DFT results

YIn3Se4 (R-3m) by r2SCAN+rVV10 → K/G 2.07, vl 3.58 km/s, shear wave velocity 1.94 km/s, mean acoustic wave velocity 2.17 km/s, θD 215 K, κ_min 0.46 W/m·K
WFe2Pt3 (P4/mmm) by r2SCAN (remark: metallic, and in good metals electrons carry most of the heat) → K/G 1.99, vl 4.87 km/s, shear wave velocity 2.67 km/s, mean acoustic wave velocity 2.98 km/s, θD 365 K, κ_min 0.96 W/m·K
YScMg6 (P4/mmm) by r2SCAN (remark: metallic, and in good metals electrons carry most of the heat) → K/G 2.38, vl 5.30 km/s, shear wave velocity 2.75 km/s, mean acoustic wave velocity 3.08 km/s, θD 317 K, κ_min 0.72 W/m·K
CaMg2Al (Cmcm) by r2SCAN (remark: metallic, and in good metals electrons carry most of the heat) → K/G 1.46, vl 6.20 km/s, shear wave velocity 3.71 km/s, mean acoustic wave velocity 4.11 km/s, θD 417 K, κ_min 0.88 W/m·K
Pd7BiTe2 (I4/mmm) by r2SCAN (remark: metallic, and in good metals electrons carry most of the heat) → K/G 6.44, vl 3.73 km/s, shear wave velocity 1.34 km/s, mean acoustic wave velocity 1.52 km/s, θD 170 K, κ_min 0.50 W/m·K
Sr3Ag2As4 (C2/m) by r2SCAN+rVV10 (remark: metallic, and in good metals electrons carry most of the heat) → K/G 2.14, vl 3.85 km/s, shear wave velocity 2.07 km/s, mean acoustic wave velocity 2.31 km/s, θD 235 K, κ_min 0.52 W/m·K
BaCaSb4 (Pm) by r2SCAN+rVV10 (remark: metallic, and in good metals electrons carry most of the heat) → K/G 1.83, vl 3.31 km/s, shear wave velocity 1.86 km/s, mean acoustic wave velocity 2.07 km/s, θD 194 K, κ_min 0.39 W/m·K
Mg5TiZn6 (Cmmm) by r2SCAN (remark: metallic, and in good metals electrons carry most of the heat) → K/G 2.05, vl 4.85 km/s, shear wave velocity 2.64 km/s, mean acoustic wave velocity 2.94 km/s, θD 342 K, κ_min 0.86 W/m·K